Simulation summary

chlorine-terminated Si(001)-2×1 surface with SB steps in the rebonded configuration, reaction H(g) + Cl* → HCl(g) (abstraction by a radical) at a surface Si atom that is rebonded to a step, 4.73 nm² cell
functional: HSE06-D3(BJ)//r2SCAN+rVV10 with a ωB97M-V cluster correction
remark: not checked against measurements
E$_{ads}$ of the unreacted molecule (negative = bound): 0.00 eV
net reaction energy including product desorption, from separated reactants to separated products: -0.30 eV
pre-desorption reaction energy, from separated reactants to adsorbed products: -0.44 eV
energy required to desorb the gaseous product: 0.14 eV